Calculated properties

Within DFT-r2SCAN, monoclinic cerium orthotantalate (P2$_1$/c, #14) (remark: the magnetic order is undecided) is found to have a largest atomic moment of 0.92 μB, a magnetisation of 0.14 T and a lead of parallel spins over the best other order of 0.0 meV per magnetic atom. Within DFT-r2SCAN, trigonal Ce$_3$Al$_4$Si$_6$ (P$\bar{3}$m1, #164) (remark: the magnetic order is undecided) is found to have a largest atomic moment of 1.00 μB, a magnetisation of 0.13 T, a size of the spin polarisation at Fermi level of 21 % and a lead of parallel spins over the best other order of 1 meV per magnetic atom. triclinic Sr$_3$AuZr$_4$(AsO$_4$)$_8$ (P1, #1) was studied in DFT-PBEsol (remark: the magnetic order is undecided), where its largest atomic moment equals 0.45 μB, its magnetisation equals 0.02 T and its lead of parallel spins over the best other order equals 0.0 meV per magnetic atom. L12 Fe3Pt (Pm-3m) was studied in DFT-r2SCAN, where its largest atomic moment equals 3.11 μB, its magnetisation equals 2.08 T, its size of the spin polarisation at Fermi level equals 77 % and its lead of parallel spins over the best other order equals 118 meV per magnetic atom. Experimentally, it has an ordered moment of 2.7 μB (Cu3Au type, for Fe, 4.2 K, atomically ordered) and a saturation moment per atom of 2.2 μB (Cu3Au (L1_2) type, ordered, extrapolated to 0 K, magnetization). orthorhombic Sn$_8$Ge$_7$VF$_{48}$ (Fmmm, #69) was studied in r2SCAN0 (remark: the magnetic order is undecided), where its largest atomic moment equals 0.77 μB and its magnetisation equals 0.01 T. Within r2SCAN+U, tetragonal Sr$_2$CrO$_4$ (I4/mmm, #139) is found to have a largest atomic moment of 1.64 μB, a magnetisation of 0.00 T and a lead of parallel spins over the best other order of -35 meV per magnetic atom. rhombohedral Nd$_2$Fe$_4$Rh$_{13}$ (R3m, #160) was studied in DFT-r2SCAN (remark: 4f moments left out), where its largest atomic moment equals 3.43 μB, its magnetisation equals 0.00 T, its size of the spin polarisation at Fermi level equals 0.00 % and its lead of parallel spins over the best other order equals -10 meV per magnetic atom. Within r2SCAN0, trigonal Sr$_{24}$Hf$_5$MoO$_{36}$ (P$\bar{3}$, #147) (remark: the magnetic order is undecided) is found to have a largest atomic moment of 1.06 μB and a magnetisation of 0.02 T.